Calculated properties

Compound & Symmetry & Case & Theory & Remark & Calculated electronic band gap [eV] \\
\hline
Sc$_{5}$AlN$_{6}$ & P31m & on the lattice of Ga5AlN6 & r2SCAN & - & 3.3 \\
HfWO5 & Pmn21 & - & PBE & doubtful & 1.0 \\